First-principles data

PBEsol ΔSCF on r2SCAN+rVV10 geometries gives a surface Al atom (bonded to 6 O; 1.0 Å below the surface's top heavy atom; one of 7 alike) of clean α-Al$_2$O$_3$(0001) surface an Al 2p3/2 binding energy shift relative to the substrate peak of -0.47 eV.